At the HSE06 level, Ta5V (Cmmm) (under biaxial strain of +2.25% in the (010) plane, other dimensions fixed) (remark: without LO-TO splitting) shows a highest zone-center phonon frequency of 221 cm-1.
According to PET-MAD-S 1.6 (machine-learned potential), YLuV2Se8 (I-4) ((001) plane strained biaxially by -0.75%) (remark: without LO-TO splitting) has a highest zone-center phonon frequency of 349 cm-1.
At the AM05 level, Pd2AuZn3 (P4/mmm) (2.5 GPa) shows a volume of 14 Å³/atom.
According to AM05, BN (F-43m) (+1.2% uniaxial strain along [001]) has a lowest optical phonon at the zone centre (negative if imaginary) of 1037 cm⁻¹.
According to HSE06, Ga4GeP2Se (I-42m) has a volume of 22 Å³/atom.
At the r2SCAN level, Ag2GaBSe4 (I-4) shows a highest zone-centre vibration of the computed cell of 535.9 cm⁻¹.
According to r2SCAN+D3(BJ), Sn2SSeTe2 (P3m1) ((0001) plane strained biaxially by -1%) has a lattice constant a of 3.900 Å, a lattice constant c of 12.65 Å, a density of 6.015 g/cm³, a mean distance to the nearest neighbour of 2.764 Å, a shortest distance from S to its first shell of neighbours of 2.660 Å and a longest distance from S to its first shell of neighbours of 2.660 Å.
At the HSE06 level, HfSc2Au (P4/mmm) shows a formation energy of -0.4 eV/atom.
At the r2SCAN+SOC level, Pb2CdSn2S5 (R-3m) shows a formation energy of -0.5 eV/atom.
According to r2SCAN+rVV10, FeAu7 (Fm-3m) (remark: not the ground state) has a net magnetic moment of 0.4 μB/atom.
According to rSCAN, Zr3SiSe (Cmcm) (remark: doubtful: it includes the strain energy of another functional's geometry) has a formation energy of -1.0 eV/atom.
According to r2SCAN+rVV10, RuPdSi (F-43m) has a volume of 15 Å³/atom.